formula	system	theory	remark	quadrupole coupling C_Q of ¹⁷O [MHz]	field-gradient asymmetry η
amorphous InGaZnO4	O atom (bonded to 1 In, 1 Ga and 1 Zn; 3.72 Å from the defect) at interstitial H (charge +1; as a hydroxyl; nearest metals Ga at 2.4 Å, Ga at 2.6 Å, In at 2.7 Å, In at 2.8 Å and In at 2.8 Å)	r²SCAN	such values missed their lab check; a learned potential made the glass	4.62	0.65